{"compound": "a-HfO2 surface, F surface density 6.7 nm⁻²", "system": "reaction HfCl* + 3 F* → Hf vacancy + HfF3Cl(g) at a top Hf atom (originally bonded to 5 F and 1 O), 1.19 nm² supercell", "method": "ωB97M-V//r²SCAN+rVV10", "remark": "not checked against measurements; one patch of a glass that a learned potential made; the surface is metastable, as it has a lower form", "desorption energy of the etch product [eV]": 4.53}
{"compound": "AgCl (100) surface", "system": "reaction Ag(NMe2)* → Ag vacancy + Ag(NMe2)(g) at a top Ag atom (originally bonded to 4 Cl), 1.81 nm² supercell", "method": "rev-vdW-DF2//r²SCAN+rVV10", "remark": "not checked against measurements; includes a rearrangement of the surface; the whole slab distorted, so it may not be the real surface", "desorption energy of the etch product [eV]": 2.68}
{"compound": "amorphous ZrF4 model", "system": "reaction Zr(hfac)2* + 2 F* → Zr vacancy + ZrF2(hfac)2(g) at a top Zr atom (originally bonded to 6 F), 1.39 nm² supercell", "method": "RPBE//r²SCAN+rVV10", "remark": "not checked against measurements; crowded by its periodic images; one site of one small amorphous model", "desorption energy of the etch product [eV]": -0.23}
{"compound": "CoCl2(10-14)", "system": "reaction Co(C2H5)2* → Co vacancy + Co(C2H5)2(g) at a top Co atom (originally bonded to 5 Cl), 1.49 nm² cell", "method": "r²SCAN+rVV10", "remark": "not checked against measurements; another spin state is close in energy; its electronic state is in doubt", "desorption energy of the etch product [eV]": 2.41}
{"compound": "LiF(100)", "system": "reaction Li(NMe2)* → Li vacancy + Li(NMe2)(g) at a top Li atom (originally bonded to 5 F), 1.18 nm² cell", "method": "rev-vdW-DF2//r²SCAN+rVV10", "remark": "not checked against measurements", "desorption energy of the etch product [eV]": 2.56}
{"compound": "ZnF2 (110) surface", "system": "reaction ZnH* + F* → Zn vacancy + ZnHF(g) at a top Zn atom (originally bonded to 5 F), 1.65 nm² supercell", "method": "r²SCAN+rVV10", "remark": "not checked against measurements; a state may be metastable", "desorption energy of the etch product [eV]": 2.90}
{"compound": "fluorinated wurtzite ZnO(10-10), with 11.9 F per nm²", "system": "reaction Zn(TMEDA)* + 2 F* → Zn vacancy + ZnF2(TMEDA)(g) (TMEDA = tetramethylethylenediamine) at a top Zn atom (originally bonded to 4 F and 1 O), 1.34 nm² cell", "method": "HSE06-D3(BJ)//r²SCAN+rVV10", "remark": "not checked against measurements; a state may be metastable; the surface is metastable, as it has a lower form", "desorption energy of the etch product [eV]": 2.62}
{"compound": "α-AlF3(01-12) + 1 AlF3", "system": "reaction Al(acac)2* + F* → AlF(acac)2(g) at the added Al atom (originally bonded to 5 F), 1.92 nm² supercell", "method": "HSE06-D3(BJ)//r²SCAN+rVV10", "remark": "not checked against measurements; a state may be metastable", "desorption energy of the etch product [eV]": 3.52}